{"formula": "non-crystalline InGaZnO4", "case": "In atom (bonded to 5 O; 3.15 Å from the defect) at an O vacancy holding one H (charge +1; as H on metal; the missing O was bonded to 1 In, 1 Ga and 2 Zn; nearest metals Ga at 1.9 Å, Zn at 2.3 Å, Zn at 2.4 Å, In at 2.5 Å and Zn at 3.2 Å)", "xc": "r2SCAN meta-GGA", "remark": "not checked against measurements; a learned potential made the glass; without the cell's charged background, about 0.2 eV higher per unit of positive charge; with the core hole its sign may differ", "initial-state In 1s binding-energy shift (relative to its element's mean in the defect-free film) [eV]": -0.04, "initial-state In 1s binding-energy shift (relative to the same atom without the defect) [eV]": -0.01}